Calculated properties

BaGeO3 in P63/mmc by r²SCAN → formation energy -2.39 eV per atom
Sr3Al3NbSi2O14 in P321 by r²SCAN0 → electronic permittivity 2.91, lowest optical vibration at Γ 78 cm⁻¹, highest vibration at Γ, with the longitudinal shift 1081 cm⁻¹